Computed values

formula & space group & system & theory & mean atomic volume [Å^3/atom] \\
\hline
Cd3HgTe4 & R3m & +1.5% uniaxial strain along [1-100] & PET-OMat-S (machine-learned potential) & 36.7 \\